We ran LDA on TaWS$_{2}$Se$_{2}$ (space group P$\bar{6}$m2) and found that its density of states N(E) averaged over approximately E$_{F}$ ± 0.2 eV is 0.466 states/eV per atom.
When a free-standing 2D crystal of TeMoO$_{6}$ (in the WMoO$_{6}$ lattice) is calculated with r2SCAN (remark: doubtful), the density of states N(E) averaged over approximately E$_{F}$ ± 0.2 eV is 0.130 states/eV per atom.
We ran PBEsol on Ta (space group Fm-3m) and found that its density of states N(E) averaged over approximately E$_{F}$ ± 0.2 eV is 1.199 states/eV per atom, its avg. Fermi velocity v$_{F}$ is 5.731 10⁵ m/s and its structural energy difference relative to the P42/mnm form is 253.2 meV/atom.
When HfZrCrN$_{3}$ (space group I4mm) (in the HfZrTiN$_{3}$ lattice) is calculated with r2SCAN, the density of states N(E) averaged over approximately E$_{F}$ ± 0.2 eV is 0.269 states/eV per atom, the electron spin polarization in an energy window around E$_{F}$ is 11.01 % and the largest atomic spin magnetic moment is 3.066 Bohr magnetons.